Computed values

| Formula | System | Theory | Remark | Preferred charge state for a Fermi level at the valence band top of amorphous InGaZn4O7 [e] | Stable charge state at the CBM of amorphous InGaZn4O7 [e] |
|---|---|---|---|---|---|
| an O vacancy with added H near the interface of amorphous Al2O3 on amorphous InGaZn4O7 | 0.1 Å into the amorphous Al2O3 from interface 1 | DFT (r2SCAN) | one site in one model; shallow levels aren't counted; the passivant doesn't stay bonded at the defect; a nearby site is lower; a lower state of another sort isn't counted; includes a wider rearrangement of the stack | 3 | 1 |
| a Zn vacancy with added 2 H near the interface of amorphous HfO2 on amorphous InGaZn4O7 | 2.2 Å into the amorphous InGaZn4O7 from interface 1 | DFT (r2SCAN) | one site in one model; shallow levels aren't counted; the passivant doesn't stay bonded at the defect; the defect moves or rebonds away from this site; includes a wider rearrangement of the stack | 3 | 0.00 |